Calculated properties

DFT (r2SCAN) predicts that škáchaite (CoCaC2O6) has a net spin moment of 0.3 μB per atom. DFT (PBE) predicts that Nb2TaNa3O9 (space group P-3m1) has a V/N of 13 A^3/atom.